compound; system; theory; remark; result
non-crystalline In–Ga–Zn oxide with [In]:[Ga]:[Zn] = 1:1:2; "In atom (bonded to 5 O; 3.35 Å from the defect) at interstitial H (charge -1; as H on metal; nearest metals Zn at 1.7 Å, Ga at 1.7 Å, Zn at 2.6 Å, Ga at 3.2 Å and In at 3.3 Å)"; r²SCAN; "not checked against measurements; a learned potential made the glass; usually not the lowest form at this charge; includes a lasting rearrangement of the glass; without the cell's charged background, about 0.2 eV higher per unit of positive charge; with the core hole its sign may differ"; "In 1s BE shift (initial state only) vs. mean In BE of the defect-free film -0.18 eV; In 1s binding energy shift in the initial-state approximation, relative to the same atom without the defect -0.13 eV"
β-phase Si3N4(0001) with 6.0 Si-H and 6.0 NH per square nanometre; etch step (*N)2(*NH)SiH + H2O(g) → (*N)(*NH)SiH(OH) + *NH (H2O breaking the Si-N back bond (to *N)), cell area 1.50 nm²; RPBE//r2SCAN+rVV10; r2SCAN+rVV10 missed its lab check on barriers; "activation barrier relative to the adsorbed reactants 1.39 eV; ΔETS vs. isolated reactants 1.43 eV; Ea (reverse) 0.16 eV; overall energy barrier (largest rise from any state to a later one) 1.43 eV"